DFT results

We ran PBE+D3(BJ) on a two-dimensional crystal of rhombohedral ScSbSe2Te (space group R3m, No. 160) (1 layer thick) (remark: doubtful) and found that its valence band maximum below the vacuum level is 5.6 eV.

When the (001) facet of monoclinic hafnium(IV) oxide (d_slab = 5.3 Å) is calculated with PBE (remark: doubtful: the cells may differ in a second way, such as a distortion that only some of them made, so their differences needn't come from the stated change), the valence band maximum below the vacuum level is 7.1 eV.

We ran PBE on a two-dimensional crystal of rhombohedral BiNbC2 (space group R3m, No. 160) (1 layer thick) (remark: doubtful) and found that its valence band maximum below the vacuum level is 5.9 eV.

We ran LDA on the (11-20) surface of Pb5S3Te2 (space group R-3m) (4.3 Å film) and found that its valence band maximum below the vacuum level is 5.0 eV.

We ran vdW-DF2 on the (100) facet of PbFCl-type SrFCl (d_slab = 6.2 Å) and found that its valence band maximum below the vacuum level is 7.1 eV.

We ran r2SCAN+D3(BJ) on a sheet of gamma-InSe (space group R3m) (3 layers) and found that its valence band maximum below the vacuum level is 5.8 eV.

In the lab, the (110) surface of GaP (F-43m) shows an ionisation energy of 5.98 eV (single crystal, (110) face, 1x1 surface). When the (110) facet of zinc-blende gallium monophosphide (space group F-43m, No. 216) (d_slab = 7.7 Å) is calculated with PBE+SOC, the valence band maximum below the vacuum level is 5.4 eV.

When a two-dimensional crystal of rhombohedral SnZnSe2 (space group R3m, No. 160) (2 ML) is calculated with PBE+D3(BJ) (remark: doubtful), the valence band maximum below the vacuum level is 4.5 eV.

We ran HSE06@PBE on the (0001) facet of trigonal CaMg2Sb2 (space group P-3m1, No. 164) (d_slab = 14.9 Å) and found that its valence band maximum below the vacuum level is 4.2 eV.

When a two-dimensional crystal of rhombohedral B4N3P (space group R-3m, No. 166) (5 ML) is calculated with PBE+D3(BJ) (remark: doubtful), the valence band maximum below the vacuum level is 5.8 eV.

We ran PBE on the (110) facet of elpasolite Cs2KScCl6 (d_slab = 11.7 Å) and found that its valence band maximum below the vacuum level is 6.6 eV.

Experiment gives MgO (Fm-3m) an ionisation energy of 6.7 eV (MIES). When the (001) surface of MgO (space group Fm-3m) (6.3 Å film) is calculated with HSE03, the valence band maximum below the vacuum level is 6.2 eV.